Calculated properties

1. amorphous TeO2, reaction Te-O + H2O → Te-OH + H-O of one molecule with one Te-O bond, at one 1.86 Å bond picked as typical, with the attacked Te bonded to 4 O, and the leaving O to 2 Te at an angle of 156° to the bond, with the molecule beside it, before it reacts: r2SCAN+rVV10 (remark: a learned potential made the glass) attacked-Te Bader charge 2.36 e, Bader charge on the leaving O atom -1.22 e, Bader charge on the O atom of the molecule -1.34 e, QTAIM charge of the transferred H atom 0.65 e